Computed values

Interstitial phosphorus (P_i) diffusion in orthorhombic titanium disilicide (TiSi2) (space group Fddd, orthorhombic) (resting configuration: P substitutes for Si and expels it, lattice constants ordered a < b < c) was studied in RPBE on rescaled r2SCAN geometries (remark: not checked against measurements; the lowest interstitial has a host atom off its site, which may take a high barrier to reach; in the undisturbed crystal it would dissolve less, bind to vacancies more strongly and perhaps move faster; an unconverged hop may be higher), where its classical migration barrier in the [100] direction (no zero-point correction) equals 0.37 eV and its activation energy for migration parallel to [100] including r2SCAN zero-point energy equals 0.37 eV.